formula  symmetry  system  functional  result
tetragonal strontium aluminum hafnium oxide (SrAl2HfO6)  I-42m, tetragonal  -  HSE06@PBE  theoretical smallest direct gap 5.057 eV
o-hafnium(IV) oxide  Pca21, orthorhombic  -  DFT (PBEsol)  mean electron effective mass 1.83 electron masses
trigonal ZrPCl  P3m1, trigonal  (0001) in-plane biaxial strain of -2.4%  PET-OMAD-S+D3(BJ) (machine-learned potential)  volume 20.7 Å³ per atom
monoclinic indium scandium oxide (InScO3)  C2/m, monoclinic  -  DFT (PBE)  lattice constant a 12.10 Å; lattice constant b 3.253 Å; lattice constant c 6.902 Å; density 5.283 g/cm³; mean distance to the nearest neighbour 2.070 Å; β of the conventional cell 106.0 °
orthorhombic Fe-Co-Ni compound FeCoNi2  Pmm2, orthorhombic  (010) in-plane biaxial strain of +2.4%  DFT (PBEsol)  density of states within about 0.4 eV of the Fermi level 0.876 states/eV per atom; spin polarisation near the Fermi level -52.17 %; largest spin moment on one atom 2.779 μB; mean in-plane stress, positive in tension 6.077 GPa
hexagonal CdCaGeSe3  P-6, hexagonal  -  DFT (PBE)  elastic constant C33 86.42 GPa; elastic constant C44 4.51 GPa; Poisson's ratio (Hill average) 0.393; longitudinal speed of sound in a polycrystal 3.430 km/s; transverse speed of sound in a polycrystal 1.440 km/s; elastic Debye temperature 160.1 K
tetragonal strontium titanium zirconium oxide (SrTi2ZrO6)  P4/mmm, tetragonal  at a pressure of 8 GPa  DFT (PBE)  density of states within about 0.2 eV of the Fermi level 0.458 states/eV per atom
hexagonal cadmium gallium tin oxide (CdGa2SnO6)  P-6m2, hexagonal  at a pressure of 9 GPa  MACE-MPA-0 (machine-learned potential)  volume 12.3 Å³ per atom
cubic Lu-Pd-Zn-Al compound LuPdZnAl  F-43m, cubic  -  DFT (PBE)  density of states within about 0.2 eV of the Fermi level 0.411 states/eV per atom; mean Fermi velocity 6.365 10⁵ m/s; shear modulus (Hill average) 22.99 GPa; Young's modulus (Hill average) 64.04 GPa; elastic constant C11 120.9 GPa; elastic constant C12 89.14 GPa
hexagonal Au-In compound Au2In  P63/mmc, hexagonal  -  DFT (PBE)  density of states within about 0.2 eV of the Fermi level 0.291 states/eV per atom
orthorhombic titanium manganese silicide (TiMnSi2)  Pmn21, orthorhombic  -  PW91  density of states within about 0.2 eV of the Fermi level 0.532 states/eV per atom; spin polarisation near the Fermi level 47.41 %; largest spin moment on one atom 0.999 μB
trigonal lanthanum yttrium oxide (La5YO9)  P3m1, trigonal  -  DFT (r2SCAN)  theoretical band gap 4.29 eV